DFT results

r²SCAN+D3(BJ) run on C10H12N2S4 in P-1, #2 (remark: doubtful: it includes the strain energy of another functional's geometry) finished: formation energy from the elements = -0.1 eV atom⁻¹
r2SCAN run on AgYSe2 in P-42_1m, #113 finished: formation energy from the elements = -1.4 eV atom⁻¹